{"formula": "4H-SiC", "case": "P interstitial defect, 4H structure, charge state +3, orientationally averaged, electron-phonon scattering not included", "xc": "PBEsol (partly with r2SCAN force constants) + T-matrix and Boltzmann transport", "remark": "the same calculation in r2SCAN missed its lab check on dopants that give free carriers; the defect's scattering is probably a little low; from a small supercell, whose images affect the defect strongly; the force constants are rough", "lattice thermal conductivity κL (300 K, 1e17 defects/cm³) [W/(m·K)]": 425, "phononic thermal conductivity at 300 K with 1 × 10¹⁸ defects per cubic centimeter [W/(m·K)]": 419, "kL (300 K, defect conc. 1e19 cm⁻³) [W/(m·K)]": 374, "300 K lattice thermal conductivity at a defect density of 1E20 cm-3 [W/(m·K)]": 237, "lattice thermal conductivity (LTC) with 1 × 10^21 defects/cm^3 at T = 300 K [W/(m·K)]": 107}
{"formula": "2H-AlN", "case": "substitutional Au impurity at the Al site, charge state +1, 3 unpaired electrons, free-carrier scattering neglected, defect concentration 1 × 10²⁰ cm⁻³, directionally averaged", "xc": "PBEsol (partly with r2SCAN force constants) + T-matrix and Boltzmann transport", "remark": "the same calculation in r2SCAN missed its lab check on dopants that give free carriers; the defect's scattering is probably a little low; leaves out scattering by the defect's spin or reorientation; from a small supercell, whose images affect the defect strongly", "lattice thermal conductivity at 300 K with a boundary scattering length of 20 nm [W/(m·K)]": 27.7, "lattice thermal conductivity at 300 K with a boundary scattering length of 100 nm [W/(m·K)]": 56.9, "lattice thermal conductivity at 300 K with a boundary scattering length of 1000 nm [W/(m·K)]": 85.3}